DFT results

| compound | symmetry | theory | result |
|---|---|---|---|
| YMg2Pt9 | P4/mmm, #123 | r2SCAN | interband ε2 (0.5 eV) 85; interband ε2 (0.75 eV) 41; interband ε2 (1 eV) 33; interband ε2 (1.25 eV) 27; interband ε2 (1.5 eV) 23; interband ε2 (2 eV) 23 |
| La2Al3Si | Pmm2 | r2SCAN | interband ε2 (0.5 eV) 16; interband ε2 (0.75 eV) 10; interband ε2 (1 eV) 18; interband ε2 (1.25 eV) 29; interband ε2 (1.5 eV) 32; interband ε2 (2 eV) 16 |
| TiMnCoPt | F-43m | r2SCAN | interband ε2 (3 eV) 23; interband ε2 (5 eV) 8.3 |
| Pd3VTe4 | R3m, #160 | r²SCAN+rVV10 | interband ε2 (3 eV) 11; interband ε2 (5 eV) 4.0 |
| PaNiBN | P4/nmm, #129 | r2SCAN | interband ε2 (0.5 eV) 37; interband ε2 (0.75 eV) 42; interband ε2 (1 eV) 29; interband ε2 (1.25 eV) 28; interband ε2 (1.5 eV) 27; interband ε2 (2 eV) 17 |
| Y3RhPd2In3 | P-62m, #189 | r2SCAN | interband ε2 (3 eV) 11; interband ε2 (5 eV) 6.9 |
| VRuIr2 | Ama2, #40 | r2SCAN | interband ε2 (3 eV) 36; interband ε2 (5 eV) 11 |
| Mg4HfIn7 | P-3m1, #164 | r2SCAN | interband ε2 (3 eV) 8.3; interband ε2 (5 eV) 1.9 |
| W2RhPt | P4/mmm, #123 | r2SCAN | interband ε2 (3 eV) 25; interband ε2 (5 eV) 13 |
| WNi5Zn4 | P4/mmm | r2SCAN | interband ε2 (3 eV) 10; interband ε2 (5 eV) 9.9 |
| La4Rh7Sb6 | Im-3m | r2SCAN | interband ε2 (3 eV) 12; interband ε2 (5 eV) 11 |
| LaNiAuAl2 | P4/nmm, #129 | r2SCAN | interband ε2 (0.5 eV) 83; interband ε2 (0.75 eV) 51; interband ε2 (1 eV) 32; interband ε2 (1.25 eV) 21; interband ε2 (1.5 eV) 16; interband ε2 (2 eV) 13 |
| RhPtZn6 | Fmmm, #69 | r2SCAN | interband ε2 (3 eV) 11; interband ε2 (5 eV) 8.5 |
| TbOs2 | P6_3/mmc, #194 | r2SCAN | interband ε2 (0.5 eV) 73; interband ε2 (0.75 eV) 61; interband ε2 (1 eV) 49; interband ε2 (1.25 eV) 36; interband ε2 (1.5 eV) 38; interband ε2 (2 eV) 36 |
| BaIrSn2Ge | I4mm, #107 | r2SCAN | interband ε2 (0.5 eV) 32; interband ε2 (0.75 eV) 28; interband ε2 (1 eV) 35; interband ε2 (1.25 eV) 37; interband ε2 (1.5 eV) 25; interband ε2 (2 eV) 16 |
| cubic Laves phase YAl2 | - | r2SCAN | interband ε2 (0.5 eV) 46; interband ε2 (0.75 eV) 31; interband ε2 (1 eV) 25; interband ε2 (1.25 eV) 26; interband ε2 (1.5 eV) 29; interband ε2 (2 eV) 38 |
| Ta3SnC2 | P63/mmc | r2SCAN | interband ε2 (3 eV) 13; interband ε2 (5 eV) 12 |
| Sc5Ni2Ge | I4/mcm, #140 | r2SCAN | interband ε2 (3 eV) 14; interband ε2 (5 eV) 7.2 |
| Sc5Ni4Si6 | Immm | r2SCAN | interband ε2 (0.5 eV) 40; interband ε2 (0.75 eV) 30; interband ε2 (1 eV) 26; interband ε2 (1.25 eV) 23; interband ε2 (1.5 eV) 20; interband ε2 (2 eV) 21 |
| SrAu9Al2 | I4_1/amd, #141 | r2SCAN | interband ε2 (3 eV) 5.5; interband ε2 (5 eV) 4.3 |
| Sc2Mg3Ag2 | C2/m, #12 | r2SCAN | interband ε2 (0.5 eV) 84; interband ε2 (0.75 eV) 49; interband ε2 (1 eV) 26; interband ε2 (1.25 eV) 17; interband ε2 (1.5 eV) 17; interband ε2 (2 eV) 12 |
| Rh8PdPt2 | C2/m, #12 | r2SCAN | interband ε2 (0.5 eV) 187; interband ε2 (0.75 eV) 88; interband ε2 (1 eV) 64; interband ε2 (1.25 eV) 50; interband ε2 (1.5 eV) 42; interband ε2 (2 eV) 27 |
| CuAl4 | I4/m, #87 | r2SCAN | interband ε2 (3 eV) 13; interband ε2 (5 eV) 3.7 |
| Ca3Ag6In5 | Immm, #71 | r2SCAN | interband ε2 (3 eV) 7.7; interband ε2 (5 eV) 4.5 |